DFT results

Within HSE06 on r2SCAN geometries, an In atom (bonded to 5 O; to 6 O without the defect; 2.44 Å from the defect) at an O vacancy holding two H (charge +2; as one H on metal and a hydroxyl; the missing O was bonded to 1 In and 3 Zn; nearest metals Zn at 2.0 Å, Zn at 2.3 Å, Zn at 2.4 Å, In at 2.4 Å and Zn at 3.2 Å) in a-In-Zn-O (cation ratio In:Zn = 1:3) (remark: such values missed their lab check, which had only other elements; a learned potential made the glass) is found to have a C_Q(¹¹⁵In) of 284 MHz.

an isolated pair of neutral Te and Os atoms (lowest electronic state found, head-on collision, by centre-of-mass energy) was studied in scalar-relativistic PBE0 (remark: not checked against measurements), where its r_min(E = 300 eV) equals 1.009 Å, its r_min(E = 1000 eV) equals 0.756 Å and its r_min(E = 3000 eV) equals 0.557 Å.

Within HSE06-D3(BJ)//r2SCAN+rVV10 with a CCSD(T) cluster correction, the etch step (*O)2SiF2 + FNO(g) → (*O)SiF3 + *ONO (FNO breaking the Si-O back bond) on α-quartz SiO2(0001) with 9.7 F per nm² (1.44 nm² cell) (remark: r2SCAN+rVV10 missed its lab check on barriers; a lower path may exist) is found to have an E_a (from the adsorbed state) of 0.86 eV, a transition-state energy relative to the separated reactants of 0.71 eV, an E_a (reverse) of 0.41 eV and an overall activation energy (maximum energy increase from any state to any subsequent state) of 0.86 eV.

a free-standing (112) slab of tetragonal (P42/nmc) Hf0.5Zr0.5O2 with 8 cation layers (indices based on a 3.6 × 3.6 × 5.2 Å unit cell, layered Hf/Zr ordering, 3 adsorbed H2O per face, 37 Å² surface cell) was studied in r2SCAN+rVV10 (remark: not checked against measurements; it may have no barrier to the lower form; only metastable), where its E_form from bulk monoclinic P21/c and free molecular H2O at 0 K equals 26.7 meV per cation and its E − E_min (E_min: lowest energy found for this film) equals 79 meV per cation.

Within r2SCAN+rVV10//rev-vdW-DF2, SiI3(ads) on Mo(321) (remark: the same calculation in rev-vdW-DF2 missed its lab check; some starts fell apart, so it may be short-lived) is found to have a formation energy taking HI(g), SiH4(g) and H2(g) as reference states of -5.09 eV.

Within r2SCAN, an O atom (bonded to 2 Ga and 2 Zn; 2.81 Å from the defect) at an O vacancy holding one H (charge -1; as H on metal; the missing O was bonded to 2 Ga and 1 Zn; nearest metals Ga at 1.9 Å, Zn at 2.1 Å, Ga at 2.7 Å, Ga at 3.1 Å and Zn at 3.4 Å) in InGaZnO4 with an amorphous structure (remark: such values missed their lab check; a learned potential made the glass; it may ionize in a larger cell; metals trap two of the electrons, and in HSE06 such forms are almost never as stable as charge +1) is found to have a ¹⁷O C_Q of 3.00 MHz and an EFG asymmetry parameter η of 0.48.

wurtzite Al0.75Sc0.25N with Gd on 12.5% of the cation sites (stress-free, one quasi-random Al30Sc12Gd6N48 cell) was studied in r2SCAN+rVV10, where its volume per cation site equals 24.18 Å3, its lattice constant ratio (c/a) equals 1.522 and its mean wurtzite u value equals 0.3974.

complex of O_Te and an adjacent in-plane V_Te in a free-standing 2H-phase MoTe2 monolayer was studied in dielectric-dependent range-separated hybrid r2SCAN (remark: a charge is only barely stable; such values missed their lab check), where its transition level ε(+/0) measured from the VBM equals 0.07 eV, its transition level ε(+/0) measured down from the CBM equals 1.83 eV and its absolute (+1/0) transition level (vacuum level = 0) equals -5.33 eV.

[Ir(H2O)6]³⁺(aq) + NH3(aq) ⇌ [Ir(NH3)(H2O)5]³⁺(aq) + H2O was studied in ωB97M-V/SMD//B3LYP-D4 with 12 explicit outer waters plus a DLPNO-CCSD(T) correction found without them (remark: the same calculation in ωB97M-V/SMD missed its lab check; the method's mean absolute error on like measurements is 2.3 log units), where its log₁₀ K_bind (25 °C) equals 13.2.

the gas-phase reaction TaCl4(OSiH3) → TaCl4 + OSiH3 was studied in a collision-limit estimate on PBE0-D3(BJ) (remark: not checked against measurements), where its upper bound on log10(k∞/s⁻¹) at 200 °C equals -29.3, its upper bound on log10(k∞/s⁻¹) at 300 °C equals -20.8 and its upper bound on log10(k∞/s⁻¹) at 400 °C equals -14.9.

Within RPBE//rev-vdW-DF2, the reaction CCHCCHCO* → CHCCHC* + CO* on Co(0001) (remark: not checked against measurements) is found to have a ΔE_r (each adsorbed species calculated separately) of -0.76 eV.

the dissociation of adsorbed HCOOH into adsorbed HCOO and H on Ru(10-15) was studied in r2SCAN+rVV10//rev-vdW-DF2 (remark: not checked against measurements), where its ΔE_r (each adsorbed species calculated separately) equals -1.32 eV.

Within optB88-vdW//r2SCAN+rVV10, the reaction SiMe3(NMe2) → C5H14NSi* + H* (by C-H scission; SiMe3(NMe2) = (dimethylamino)trimethylsilane) on clean (111) surface of copper (0.88 nm² surface unit cell) (remark: not checked against measurements) is found to have a ΔE, separated reactants → adsorbed products of -0.17 eV.

Within dielectric-dependent range-separated hybrid r2SCAN, Sn substitutional at the Se site of freestanding single-layer 2H-MoSe2 (remark: a charge is only barely stable) is found to have a preferred charge state when the Fermi level lies at the middle of the band gap of 0.00 e, a most positive stable charge state of 1 e and a most negative thermodynamically stable charge of -2 e.

gadolinium-doped wurtzite GaN (33.3% of cation sites) (cell and ions relaxed to zero stress, one Ga32Gd16N48 SQS cell, single ferroelectric domain) was studied in LDA (remark: the same calculation in r2SCAN+rVV10 missed its lab check), where its d33 equals 15.4 pm/V, its d31 equals -7.2 pm/V, its d15 equals -6.7 pm/V and its d33,f (clamped film, along c) equals 7.55 pm/V.

Within rev-vdW-DF2, SiCl2CH3 adsorbed on Ni/Si-terminated NiSi(111) is found to have a sum of net atomic Bader charges over the adsorbate of -0.12 e, a work function change upon adsorption at one adsorbate per 1.16 nm² of -0.03 eV and a maximum harmonic vibrational wavenumber of the adsorbate of 3032 cm^-1.